First-principles data

cyclo[C(CH3)CH2CH2CH2CH2] adsorbed on Al/Sc-terminated Al3Sc(111) | optB88-vdW//rev-vdW-DF2 (remark: the same calculation in rev-vdW-DF2 missed its lab check) | formation energy with CH<sub>4</sub>(g) and H<sub>2</sub>(g) as reference states 4.24 eV
gaseous MgCl(SH)⁻, doublet, anion of: chloro(sulfanyl)magnesium | ωB97X-D3(BJ) | harmonic vibrational frequency of mode 1 of 6 (ascending order) 103 1/cm | harmonic vibrational frequency of mode 2 of 6 (ascending order) 203 1/cm | harmonic vibrational frequency of mode 3 of 6 (ascending order) 329 1/cm | harmonic vibrational frequency of mode 4 of 6 (ascending order) 394 1/cm | harmonic vibrational frequency of mode 5 of 6 (ascending order) 478 1/cm | harmonic vibrational frequency of mode 6 of 6 (ascending order) 2733 1/cm